- orthorhombic Al3AsP2 (space group #20): DFT-PBEsol density 2.838 g/cm³, mean distance to the nearest neighbour 2.385 Å, lattice constant a 5.540 Å, lattice constant b 16.61 Å, lattice constant c 5.540 Å
- rhombohedral ordered Cd0.5Zn0.5Te (space group #166): DFT-PBE density 6.824 g/cm³, mean distance to the nearest neighbour 2.941 Å, lattice constant a 4.189 Å, lattice constant c 20.80 Å, mean distance from the Te site to its 6 nearest neighbours 2.977 Å
- rhombohedral ordered Ge0.125Si0.875C (space group #160): DFT-PBE density 3.542 g/cm³, mean distance to the nearest neighbour 1.901 Å, lattice constant a 3.115 Å, lattice constant c 61.16 Å, mean distance from the Ge site to its 4 nearest neighbours 1.952 Å
- cubic ordered CdS0.75Se0.25 (space group #215), -1% uniaxial strain along [110]: DFT-PBE density 4.822 g/cm³, mean distance to the nearest neighbour 2.584 Å, shortest distance from Cd to its first shell of neighbours 2.574 Å, longest distance from Cd to its first shell of neighbours 2.658 Å, mean transverse strain 0.345 %